DFT results

With PBEsol ΔSCF on r²SCAN+rVV10 geometries, we obtain for a B atom (in B2H6; bonded to 4 H) of reacted B2H6 (rearranged) on bare MgO(100) (coverage 0.71 per nm²) (remark: its lab check passed, but had no case like this; other products may be lower) a binding energy E_b of the boron 1s level with respect to the vacuum level of the surface without adsorbates (calibrated to one measured line) of 193.30 eV.